| Formula | Functional | Remark | Result |
|---|---|---|---|
| YPt3 on AlGaN2(0001) | r2SCAN with HSE06 band edges | this method failed its lab check | ΦBn 2.07 eV; ΦBp 2.11 eV |
| interface between Sr and InGaP2(001) | r2SCAN with HSE06 band edges | this method failed a lab check: a barrier's change between two contacts on one III–V crystal; this method failed a lab check: a barrier's change between two nitrides or other such compounds on Si or Ge | ΦBn 0.84 eV; ΦBp 0.89 eV |
| film of Hf0.8Ba0.2O1.8 on InP | r2SCAN with hybrid band edges | a learned potential made the glass; this method failed its lab check | conduction band offset (barrier for electrons) 2.68 eV; valence band offset (barrier for holes) 2.147 eV |
| film of Hf2Sc2O7 on 1L-WS2 | r2SCAN with hybrid band edges | a learned potential made the glass; this method failed its lab check | conduction band offset (barrier for electrons) 2.229 eV; valence band offset (barrier for holes) 1.76 eV |
| interface between TaNi2 and Ge(110) | r2SCAN with HSE06 band edges | this method failed its lab check | ΦBn 0.55 eV; ΦBp 0.11 eV |
| Fe(110) on Li3PO4(110) (lithiophosphate structure) | r2SCAN+rVV10 with HSE06 band edges | - | ΦBn 4.07 eV |
| interface between AuGa and Ge(100) | r2SCAN with HSE06 band edges | this method failed its lab check | ΦBn 0.66 eV; ΦBp -0.01 eV |
| hexagonal Zr5Al3C(10-11)/trigonal Se(10-10) contact | r2SCAN+rVV10 with HSE06 band edges | this method failed a lab check: a barrier's change between two metals on one substrate | ΦBn 1.20 eV; ΦBp 0.38 eV |